## Rh(111) slab, initially bare, with Cl surface coverage of 16.1 atoms per square nanometre, surface area of 0.75 nm² per cell
r²SCAN+rVV10 results
remark: a rebuilt layer, which a real surface needn't reach; r2SCAN+rVV10's magnetism here may be an artefact
n_bb,broken per simulation cell: 17